Calculated properties

With LAK on r2SCAN geometries, we obtain for an O atom (bonded to 1 In and 2 Zn; 3.79 Å from the defect) at an O vacancy (charge +2; the missing O was bonded to 1 In, 1 Ga and 1 Zn; nearest metals Zn at 2.1 Å, Ga at 2.4 Å, In at 2.5 Å, In at 3.0 Å and Zn at 3.0 Å) in amorphous 4:2:3 indium-gallium-zinc oxide (remark: such values missed their lab check; a learned potential made the glass) a quadrupole coupling C_Q of ¹⁷O of -3.46 MHz.
Calculations on the reaction Mo(CO)6 → Mo(CO)5* + CO at a full inhibitor layer of benzenethiol (bound by PhSH + OH* → C6H5S* + H2O; 2.7 per nm²) on a-Al2O3 with a surface OH coverage of 7.2 per nm² (A = 1.11 nm² per cell) with r2SCAN+rVV10 (remark: an unconfirmed saddle; one patch of a glass that a learned potential made; the slab has a lower form) yield a Bader charge of the reacting O atom at the transition state of -1.67 e, a Bader charge of the reacting Mo atom at the transition state of 1.47 e and a Bader charge of the reacting C atom at the transition state of 1.05 e.
Calculations on MoO2Cl2 adsorbed on a full inhibitor layer of pyridine (bound by pyridine → C5H4N* + ½ H2; 4.7 per nm²), less one molecule per cell, on clean W(110) surface (A = 1.48 nm² per cell) with optB88-vdW//r2SCAN+rVV10 (remark: not checked against measurements; it binds more strongly between the inhibitors; the adsorbed precursor has a lower state, perhaps behind a barrier; the inhibitors move aside, over an unknown barrier) yield a molecular adsorption energy (negative if bound) of -2.05 eV.
Calculations on the reaction Ge2H6 → GeH2(GeH3)* + H* on Si0.5Ge0.5(100)-(2×1), with one Cl on each dimer atom (1.22 nm² cell, gas at 10 Pa) with transition-state theory on optB88-vdW//r2SCAN+rVV10 (remark: r2SCAN+rVV10 missed its lab check on sticking probabilities; a lower, reacted state exists; one random arrangement of the alloy; the product can fall back, so it assumes a further step that takes 1 s; with estimated vibrations) yield a log10 of the net rate per site in s⁻¹, ignoring competing reactions (150 °C) of -14.7, a log10 of the net rate per site in s⁻¹, ignoring competing reactions (250 °C) of -14.1, a log10 of the net rate per site in s⁻¹, ignoring competing reactions (350 °C) of -13.9 and a log10 of the net rate per site in s⁻¹, ignoring competing reactions (450 °C) of -13.8.
With r2SCAN+rVV10, we obtain for one N2 molecule in methylated silica glass (SiCOH) with three Si atoms for every two methyl groups (simulation cell Si27C18O45H54) (at the transition state in the bottleneck of one simulation cell, centered 1.8 Å from the nearest atom of the unperturbed glass, shortest contact N···H 2.45 Å) (remark: the glass is a bond-switching model; the gas only turns or shifts at the saddle; the top is approximate, as no saddle converged) a harmonic wavenumber of the guest with the glass held still (highest mode) of 2490 cm-1, a harmonic wavenumber of the guest with the glass held still (2nd highest mode) of 130 cm-1, a harmonic wavenumber of the guest with the glass held still (3rd highest mode) of 130 cm-1, a harmonic wavenumber of the guest with the glass held still (4th highest mode) of 120 cm-1 and a harmonic wavenumber of the guest with the glass held still (5th highest mode) of 100 cm-1.
With ωB97M-V//ωB97X-D3(BJ), we obtain for the gas-phase dissociative ionization e⁻ + SiH2MeCl → SiH2Me⁺ + Cl + 2 e⁻ (remark: not checked against measurements) a thermochemical threshold energy at 0 K of 12.08 eV.
Calculations on an In atom (bonded to 5 O at 2.08 to 2.32 Å) in amorphous 3:1:2 indium-gallium-zinc oxide (defect-free, melt-quenched sample 2) with r²SCAN (remark: such values missed their lab check, which had only other elements; a learned potential made the glass) yield a quadrupole coupling C_Q of ¹¹⁵In of 393 MHz and a field-gradient asymmetry η of 0.32.
With r2SCAN-D4/SMD//B3LYP-D4, we obtain for hydrolysis of the Si–Si bond in the SiGe cluster model Si(GeH3)2(OH)-SiH3 in aqueous solution (direct mechanism in pure water, no adduct, 3 extra explicit H2O) (remark: this method missed its lab check) a Gibbs energy of the reactant complex relative to the separated reactants (25 °C) of 9.7 kJ/mol, a Gibbs energy of the first transition state relative to the separated reactants (Si-O forms, Si-Si breaks and H transfer, 25 °C) of 102.7 kJ/mol, a Gibbs energy of the intermediate relative to the separated reactants (with the bond broken and a new group on the center, 25 °C) of 85.4 kJ/mol, a Gibbs energy of the second transition state relative to the separated reactants (H transfer, 25 °C) of 81.6 kJ/mol and a Gibbs energy of the product complex relative to the separated reactants (25 °C) of -67.1 kJ/mol.
Calculations on polar orthorhombic (Pca21) HfO2 with Ti on 6.25% of the cation sites (clamped to the polar phase's (001) plane at -1% biaxial strain, in its own lowest orientation, one quasi-random Hf30Ti2O64 cell) with LDA (remark: not checked against measurements) yield a shortest edge of the pseudocubic cell of 4.908 Å, a middle edge of the pseudocubic cell of 5.016 Å and a longest edge of the pseudocubic cell of 5.118 Å.
Calculations on a Co atom occupying a Si lattice site in 4H-SiC [P63mc] (h configuration on the Si sublattice, M(q = -1) = 4 μ_B, M(q = -2) = 3 μ_B) with HSE (remark: the spin is unsure; such values missed their lab check) yield an emission width at 0 K (electron capture at charge -1) of 0.36 eV and an emission width at 0 K (hole capture at charge -2) of 0.37 eV.
Calculations on rocksalt GaN co-doped with 8.33% Zn on the cation sublattice and 8.33% O on the anion sublattice (zero pressure, one Ga44Zn4N44O4 SQS) with r2SCAN+rVV10 (remark: this method missed its lab check) yield an energy relative to the wurtzite phase of 804.8 meV per formula unit.
With HSE06 on r2SCAN geometries, we obtain for an O atom (bonded to 1 Ga and 2 Zn; 3.11 Å from the defect) at an O vacancy (charge 0; the missing O was bonded to 2 In and 1 Zn; nearest metals In at 1.3 Å, In at 2.2 Å, Zn at 2.8 Å, Ga at 3.2 Å and In at 3.5 Å) in amorphous 3:1:1 indium-gallium-zinc oxide (remark: such values missed their lab check; a learned potential made the glass; includes a lasting rearrangement of the glass) a quadrupole coupling C_Q of ¹⁷O of 4.45 MHz.
With r2SCAN-D4//ωB97X-D3(BJ), we obtain for the gas-phase dissociative ionization e⁻ + GaMe2(OH) → GaMe2 + OH⁺ + 2 e⁻ (remark: not checked against measurements) a thermochemical threshold energy at 0 K of 17.53 eV.
With PW6B95-D3(BJ)//ωB97X-D3(BJ), we obtain for the gas-phase formation of ScBr2I and HBr from ScBr3 and HI by protonolysis (remark: the same calculation in ωB97M-V missed its lab check on transition metals' reaction enthalpies) a reaction enthalpy at 298 K of 11.3 kJ/mol.
Calculations on oxygen vacancy (V_O) in low-density amorphous InGaZnO4 (ρ = 4.75 g/cm³) (site mean) with DD-PBE0 + transition-state theory with r2SCAN prefactors (remark: a learned potential made the glass; not checked against measurements; in r2SCAN it would probably ionise first at most sites; a larger cell would probably lower r2SCAN's barrier at most sites) yield a log10 of the lowest-barrier hop's rate per second (charge 0, the vacancy moves, at 100 °C) of -9.8, a log10 of the lowest-barrier hop's rate per second (charge 0, the vacancy moves, at 250 °C) of -3.1 and a log10 of the lowest-barrier hop's rate per second (charge 0, the vacancy moves, at 400 °C) of 0.7.
With harmonic transition-state theory on RPBE//rev-vdW-DF2, we obtain for H atom transfer from adsorbed HCN to the Si-terminated C54-TiSi2(111) surface, leaving CN* a log10 of the forward rate constant in s⁻¹ (200 °C) of 0.0, a log10 of the forward rate constant in s⁻¹ (300 °C) of 2.3, a log10 of the forward rate constant in s⁻¹ (400 °C) of 4.0 and a log10 of the reaction probability per collision from the gas (300 °C) of -8.9.